Computed values

Task: estimate the DFT (PBEsol) result for Cr47SiC48 (P-62m).
Answer: V/N 8.1 A^3/atom

Task: estimate the DFT (r2SCAN) result for a (110)-oriented surface of Zr4Cu3 (I4/mmm, tetragonal).
Answer: surface formation energy 1.76 J m⁻²

Q: What does hybrid DFT (HSE06) give for Ba7HfN6 (Pbcn, orthorhombic)?
A: The calculated energy gap is 2.14 eV.

Task: estimate the hybrid DFT (HSE06) result for defect chalcopyrite HgAl2Se4.
Answer: calculated E_g (direct) 2.46 eV and bandgap calculated with spin–orbit coupling (SOC) 2.32 eV

Task: estimate the r2SCANh result for ordered Cd0.75Zn0.25S (P-43m, cubic).
Answer: calculated energy gap 2.34 eV

Q: What does DFT (r2SCAN) give for BaNbMo2Te3 (P2_1/m, monoclinic)?
A: The magnetic moment is 0.00 Bohr magnetons per atom.

Task: estimate the hybrid DFT (HSE06) result for SrSiF6 (Fm-3m, cubic).
Answer: calculated energy gap 9.36 eV

Q: What does an optimally tuned hybrid (PBE-based, with a spin-orbit correction) give for Cs2NaAsBr6 (Fm-3m, cubic)?
A: The calculated direct–fundamental bandgap difference (optimally tuned hybrid functional) is 0.23 eV.